BEEF-vdW predicts that Cd substituting for Zn in CaZn2GaAl (I-4m2) (1 in 10) has a mean density of states in a window of roughly ±0.4 eV centred on E_F of 0.349 states/eV per atom. r2SCAN+D3(BJ)-ATM gives neutral V(As) (site 2 of 4) in In5Ga2P3As4 (Cm, #8) (42-atom supercell) (remark: doubtful: the moment doesn't fit the electron count, so bands are partly filled on this k-mesh) a net magnetic moment of the simulation cell (spin only) of 0.556 μ_B and a maximum local spin moment of 0.056 μ_B.